Calculated properties

DFT-HSE06 gives a Ga self-interstitial (Gaᵢ) in zinc-blende GaP (charge +2, spin 1/2, about Td symmetry, nucleus: P with 4 Ga at 2.33 to 2.37 Å, 4.57 Å from the atom with the most spin, mean of 12 alike) (remark: the isotropic part lacks core polarization) a principal ³¹P hyperfine value (smallest in size) of 8.23 MHz, a principal ³¹P hyperfine value (middle in size) of 8.57 MHz and a principal ³¹P hyperfine value (largest in size) of 14.8 MHz.